PBE0-D3(BJ)//ωB97X-D3(BJ) gives the gas-phase dissociative ionization e⁻ + nBuNH2 → CH3CH2CH2CH2NH + H⁺ + 2 e⁻ (parent molecule: butylamine) a thermodynamic threshold energy at 0 K of 17.68 eV.
rev-vdW-DF2 predicts that an adlayer of Me-amd on Al/Co-terminated CoAl(110) (0.91 nm² cell, Me-amd: N,N'-dimethylacetamidinate) has a work function Φ at 1.1 nm⁻² of 3.75 eV, a Bader net charge per adsorbed species (mean) at 1.1/nm² of -0.49 e, a work function Φ at 2.2 nm⁻² of 3.12 eV, a Bader net charge per adsorbed species (mean) at 2.2/nm² of -0.54 e, a work function Φ at 3.3 nm⁻² of 2.68 eV and a Bader net charge per adsorbed species (mean) at 3.3/nm² of -0.66 e.
CCSD(T)//ωB97X-D3(BJ) predicts that the gas-phase ion-pair formation e⁻ + SiF3(NHMe) → SiF3⁻ + NHMe⁺ (rearranged) + e⁻ (remark: not checked against measurements) has a thermodynamic threshold energy at 0 K of 8.42 eV.
RPBE-D3//r2SCAN+rVV10 predicts that SiH3(NMe2) adsorbed on hydroxylated anatase TiO2(001), with 4.7 terminal OH per nm² (molecular adsorption, coverage 0.78 nm⁻²) (remark: not checked against measurements; the real surface's reconstruction is left out) has an adsorption energy, negative when adsorption is favourable of -0.59 eV.